Calculated properties

reduced-density amorphous InGaZnO₄ (ρ = 4.75 g cm⁻³), Zn atom (bonded to 4 O; 3.44 Å from the defect) at an O vacancy holding one H (charge +1; as H on metal; the missing O was bonded to 2 In and 1 Ga; nearest metals Ga at 1.9 Å, In at 2.4 Å, In at 2.9 Å, Zn at 3.3 Å and Zn at 4.0 Å) by HSE06 on r²SCAN geometries (remark: such values missed their lab check; a learned potential made the glass) => ⁶⁷Zn C_Q -32.6 MHz
α-quartz SiO2 (P3221), F on O's site next to a vacancy of Si, charge 0, C1 symmetry, local vibrational mode: the highest of 2, mainly a stretch of O-O, in a phonon gap by HSE06 at r²SCAN's lattice (remark: its lab check passed, but had no case like this) => harmonic frequency 1067 cm-1